[harmonic transition-state theory on RPBE//rev-vdW-DF2] elementary step AlHF2* + * → AlHF* + F* on W(110): log10 of the rate constant of the forward reaction in s⁻¹ at 200 °C = 7.6, log10 of the rate constant of the forward reaction in s⁻¹ at 300 °C = 8.6, log10 of the rate constant of the forward reaction in s⁻¹ at 400 °C = 9.2, log10 of the site-normalized backward rate constant in s⁻¹ at unit coverages, 300 °C = 11.2, log10 of the reactive sticking coefficient at 300 °C = 0.0
[r²SCAN] a-In–Ga–Zn–O with cation ratio In:Ga:Zn = 3:1:2, Zn atom (neighbours O at 2.00, 2.01 and 2.02 Å; H at 1.66 Å; nearest metal Ga at 3.06 Å; 1.66 Å from the defect) at an O vacancy holding one H (charge +1; as H on metal; the missing O was bonded to 3 In and 1 Zn; nearest metals Zn at 1.8 Å, In at 2.1 Å, In at 2.5 Å, In at 2.6 Å and Zn at 3.6 Å) (remark: such values missed their lab check; a learned potential made the glass): ⁶⁷Zn NMR quadrupolar coupling parameter C_Q = -7.1 MHz, EFG asymmetry parameter η = 0.49